Simulation summary

According to r²SCAN, cleavage on the (01-12) plane of Be (space group P63/mmc) (cut between atomic planes 0.44 Å apart) has a rigid decohesion energy at an opening of 1.4 Å of 3.932 J/m², a rigid decohesion energy at an opening of 1.9 Å of 4.333 J/m², a rigid decohesion energy at an opening of 2.6 Å of 4.610 J/m², a rigid decohesion energy at an opening of 3.6 Å of 4.770 J/m² and a decohesion energy for complete rigid separation of 4.836 J/m².
At the r²SCAN level, (111) cleavage through a layer of interstitial H in aluminium (space group Fm3̄m) (14.52 H atoms/nm² (1 per primitive in-plane cell), charge-neutral supercell, cleaved between atomic layers 2.30 Å apart) (remark: the guests by themselves already part the crystal) shows a rigid decohesion energy at an opening of 0.25 Å of 0.225 J/m², a rigid decohesion energy at an opening of 0.4 Å of 0.456 J/m², a rigid decohesion energy at an opening of 0.45 Å of 0.535 J/m², a rigid decohesion energy at an opening of 0.65 Å of 0.837 J/m², a rigid decohesion energy at an opening of 0.9 Å of 1.143 J/m² and a rigid decohesion energy at an opening of 1.4 Å of 1.512 J/m².
At the r²SCAN level, cleavage along a (111) plane doped with Li at Rh sites in metallic rhodium (space group Fm3̄m) (4.0 Li atoms/nm² (1 per 4 primitive surface cells), charge-neutral supercell, cleaved between atomic layers 2.19 Å apart) shows a rigid decohesion energy at an opening of 0.25 Å of 0.395 J/m², a rigid decohesion energy at an opening of 0.45 Å of 0.991 J/m², a rigid decohesion energy at an opening of 0.49 Å of 1.119 J/m², a rigid decohesion energy at an opening of 0.65 Å of 1.621 J/m², a rigid decohesion energy at an opening of 0.9 Å of 2.327 J/m² and a rigid decohesion energy at an opening of 1.4 Å of 3.330 J/m².
According to r²SCAN, cleavage along a (101̄0) plane doped with B at Al sites in aluminium nitride (space group P6₃mc) (wurtzite, 1.62 B atoms/nm² (1 per 4 primitive surface cells), charge-neutral supercell, cleaved across an interlayer spacing of 1.79 Å, both faces terminated by Al and N) has a rigid decohesion energy at an opening of 0.25 Å of 0.578 J/m², a rigid decohesion energy at an opening of 0.45 Å of 1.426 J/m², a rigid decohesion energy at an opening of 0.65 Å of 2.301 J/m², a rigid decohesion energy at an opening of 0.9 Å of 3.265 J/m², a rigid decohesion energy at an opening of 1.4 Å of 4.590 J/m² and a rigid decohesion energy at an opening of 2.2 Å of 5.492 J/m².
According to r²SCAN, (0001) cleavage of carborundum (space group P6₃mc) (4H structure, cleavage across a 1.89 Å interplanar gap, exposing silicon on one face and carbon on the other) has a rigid decohesion energy at an opening of 1.05 Å of 4.962 J/m², a rigid decohesion energy at an opening of 1.4 Å of 6.236 J/m², a rigid decohesion energy at an opening of 1.9 Å of 6.994 J/m², a rigid decohesion energy at an opening of 2.6 Å of 7.344 J/m² and a rigid decohesion energy at an opening of 3.6 Å of 7.470 J/m².
According to r²SCAN, cleavage along a (100) plane doped with Sb at Cu sites in copper (space group Fm3̄m) (3.92 Sb atoms/nm² (1 per 4 primitive surface cells), charge-neutral supercell, cleaved between atomic layers 1.79 Å apart) has a rigid decohesion energy at an opening of 0.25 Å of 0.228 J/m², a rigid decohesion energy at an opening of 0.45 Å of 0.560 J/m², a rigid decohesion energy at an opening of 0.52 Å of 0.685 J/m², a rigid decohesion energy at an opening of 0.65 Å of 0.916 J/m², a rigid decohesion energy at an opening of 0.9 Å of 1.323 J/m² and a rigid decohesion energy at an opening of 1.4 Å of 1.906 J/m².
At the r²SCAN level, (111) cleavage of niobium(IV) carbide (space group Fm3̄m) (cleaved between atomic layers 1.29 Å apart, one surface C-terminated and the other Nb-terminated) shows a rigid decohesion energy at an opening of 1.05 Å of 5.400 J/m², a rigid decohesion energy at an opening of 1.4 Å of 7.107 J/m², a rigid decohesion energy at an opening of 1.9 Å of 8.571 J/m², a rigid decohesion energy at an opening of 2.6 Å of 9.408 J/m², a rigid decohesion energy at an opening of 3.6 Å of 9.736 J/m² and a decohesion energy for complete rigid separation of 9.885 J/m².
At the r²SCAN level, (211) cleavage of titanium mononitride (space group Fm3̄m) (cleavage across an interplanar gap of 0.86 Å, exposing Ti and N atoms on each side) (remark: r2SCAN probably overstates the clean faces' magnetism) shows a rigid decohesion energy at an opening of 0.15 Å of 0.229 J/m², a rigid decohesion energy at an opening of 0.3 Å of 0.788 J/m², a rigid decohesion energy at an opening of 0.45 Å of 1.525 J/m², a rigid decohesion energy at an opening of 0.6 Å of 2.331 J/m², a rigid decohesion energy at an opening of 0.8 Å of 3.388 J/m² and a rigid decohesion energy at an opening of 1.05 Å of 4.554 J/m².
According to r²SCAN, cleavage along a (111) plane doped with S at Si sites in elemental silicon (space group Fd3̄m) (1.95 S atoms/nm² (1 per 4 primitive surface cells), charge-neutral supercell, cleaved between atomic layers 2.36 Å apart) has a rigid decohesion energy at an opening of 0.25 Å of 0.274 J/m², a rigid decohesion energy at an opening of 0.45 Å of 0.693 J/m², a rigid decohesion energy at an opening of 0.54 Å of 0.897 J/m², a rigid decohesion energy at an opening of 0.65 Å of 1.146 J/m², a rigid decohesion energy at an opening of 0.9 Å of 1.677 J/m² and a rigid decohesion energy at an opening of 1.4 Å of 2.463 J/m².
At the r²SCAN level, (100) cleavage of ruthenium monosilicide (space group Pm3̄m) (cleaved between atomic layers 1.46 Å apart, one surface Ru-terminated and the other Si-terminated) (remark: r2SCAN probably overstates the clean faces' magnetism) shows a rigid decohesion energy at an opening of 0.15 Å of 0.223 J/m², a rigid decohesion energy at an opening of 0.3 Å of 0.737 J/m², a rigid decohesion energy at an opening of 0.45 Å of 1.350 J/m², a rigid decohesion energy at an opening of 0.49 Å of 1.525 J/m², a rigid decohesion energy at an opening of 0.6 Å of 1.989 J/m² and a rigid decohesion energy at an opening of 0.8 Å of 2.785 J/m².
At the r2SCAN+rVV10 level, cleavage on the (0001) plane of WSe2 (space group P63/mmc) (2H polytype, cut between atomic planes 3.25 Å apart, with Se outermost on both sides) shows a rigid decohesion energy at an opening of 1.05 Å of 0.146 J/m², a rigid decohesion energy at an opening of 1.4 Å of 0.194 J/m², a rigid decohesion energy at an opening of 1.9 Å of 0.246 J/m², a rigid decohesion energy at an opening of 2.6 Å of 0.291 J/m², a rigid decohesion energy at an opening of 3.6 Å of 0.327 J/m² and a decohesion energy for complete rigid separation of 0.374 J/m².
At the r²SCAN level, (0001) cleavage through a layer of interstitial H in ruthenium metal (space group P6₃/mmc) (3.95 H atoms/nm² (1 per 4 primitive surface cells), charge-neutral supercell, cleaved between atomic layers 2.13 Å apart) shows a rigid decohesion energy at an opening of 0.25 Å of 0.440 J/m², a rigid decohesion energy at an opening of 0.45 Å of 1.114 J/m², a rigid decohesion energy at an opening of 0.52 Å of 1.365 J/m², a rigid decohesion energy at an opening of 0.65 Å of 1.830 J/m², a rigid decohesion energy at an opening of 0.9 Å of 2.666 J/m² and a rigid decohesion energy at an opening of 1.4 Å of 3.914 J/m².
According to GGA-PBEsol, cleavage on the (0001) plane of Co (space group P63/mmc) (cut between atomic planes 1.98 Å apart) has a rigid decohesion energy at an opening of 0.15 Å of 0.180 J/m², a rigid decohesion energy at an opening of 0.3 Å of 0.588 J/m², a rigid decohesion energy at an opening of 0.45 Å of 1.100 J/m², a rigid decohesion energy at an opening of 0.54 Å of 1.427 J/m², a rigid decohesion energy at an opening of 0.6 Å of 1.645 J/m² and a rigid decohesion energy at an opening of 0.8 Å of 2.342 J/m².
At the r²SCAN level, cleavage on the (101) plane of Pt2Si (space group I4/mmm) (cut between atomic planes 1.64 Å apart, with Pt outermost on both sides) shows a rigid decohesion energy at an opening of 0.15 Å of 0.133 J/m², a rigid decohesion energy at an opening of 0.3 Å of 0.430 J/m², a rigid decohesion energy at an opening of 0.45 Å of 0.789 J/m², a rigid decohesion energy at an opening of 0.6 Å of 1.153 J/m², a rigid decohesion energy at an opening of 0.8 Å of 1.598 J/m² and a rigid decohesion energy at an opening of 1.05 Å of 2.064 J/m².
At the r²SCAN level, (110) cleavage of titania (space group P4₂/mnm) (tetragonal rutile structure, split between adjacent oxygen planes spaced 0.71 Å apart) shows a rigid decohesion energy at an opening of 1.4 Å of 2.599 J/m², a rigid decohesion energy at an opening of 1.9 Å of 2.951 J/m², a rigid decohesion energy at an opening of 2.6 Å of 3.172 J/m², a rigid decohesion energy at an opening of 3.6 Å of 3.282 J/m² and a decohesion energy for complete rigid separation of 3.333 J/m².
At the r²SCAN level, cleavage on the (101) plane of In (space group I4/mmm) (body-centred tetragonal structure, cut between atomic planes 2.72 Å apart) (remark: in r2SCAN the structure is unstable, or nearly so, even before it's strained) shows a rigid decohesion energy at an opening of 1.05 Å of 0.362 J/m², a rigid decohesion energy at an opening of 1.4 Å of 0.468 J/m², a rigid decohesion energy at an opening of 1.9 Å of 0.575 J/m², a rigid decohesion energy at an opening of 2.6 Å of 0.659 J/m², a rigid decohesion energy at an opening of 3.6 Å of 0.704 J/m² and a decohesion energy for complete rigid separation of 0.719 J/m².